Calculated properties

Q: What does r2SCAN+rVV10//rev-vdW-DF2 give for the reaction CCHCC* → CHCC* + C* on Ru(0001) (remark: the same calculation in rev-vdW-DF2 missed its lab check)?
A: The activation barrier from the adsorbed reactant is 1.12 eV.